Calculated properties

Calculations on an In atom (bonded to 4 O; 3.86 Å from the defect) at an O vacancy (charge 0; the missing O was bonded to 3 In; nearest metals In at 1.8 Å, In at 1.9 Å, In at 2.3 Å, Ga at 3.2 Å and Zn at 3.6 Å) in low-density amorphous InGaZnO4 (4.75 g/cm³) with DFT (r2SCAN) (remark: not checked against measurements; a learned potential made the glass; with the core hole its sign may differ) yield a ΔEB(In 1s, initial state) with respect to the pristine-film In average of 0.45 eV and an initial-state indium 1s core-electron binding energy minus that of the same atom without the defect of 0.10 eV.
Calculations on an In atom (bonded to 5 O; 2.71 Å from the defect) at interstitial H (charge +1; as a hydroxyl; nearest metals In at 2.6 Å, In at 2.7 Å, In at 2.7 Å, Ga at 2.9 Å and In at 3.0 Å) in amorphous In-Ga-Zn-O (In:Ga:Zn = 10:1:1) with DFT (r2SCAN) (remark: not checked against measurements; a learned potential made the glass; without the cell's charged background, about 0.2 eV higher per unit of positive charge; with the core hole its sign may differ) yield a ΔEB(In 1s, initial state) with respect to the pristine-film In average of 0.26 eV and an initial-state indium 1s core-electron binding energy minus that of the same atom without the defect of 0.20 eV.